{"compound": "Ca2Cu2AsSb", "space_group": "Amm2", "method": "optB88-vdW", "computed bandgap energy [eV]": 0.0}
{"compound": "FePd", "space_group": "I4₁/amd", "method": "r²SCAN+SOC", "computed bandgap energy [eV]": 0.0}